First-principles data

- a shorted capacitor of polar (Pca21) Hf0.5Zr0.5O2 (001) between Ti-ended TiN(111) electrodes, 8 cation planes thick, ordered alloy, rock-salt TiN strained to fit the film, single domain, polarization counted from cubic fluorite, with Ge in place of all the outermost cations at its top interface, polarized away from the top interface, at the interface that the polarization points away from: r²SCAN+rVV10 (remark: not checked against measurements; an interface reacted; the film became distorted at an interface; the film reconstructed here) areal density of contacts from the film's O to the electrode's Ti 22.7 per nm², shortest length of contacts from the film's O to the electrode's Ti 1.91 Å, mean length of contacts from the film's O to the electrode's Ti 2.02 Å, areal density of contacts from the film's Ge to the electrode's Ti 17.7 per nm², shortest length of contacts from the film's Ge to the electrode's Ti 2.73 Å, mean length of contacts from the film's Ge to the electrode's Ti 2.99 Å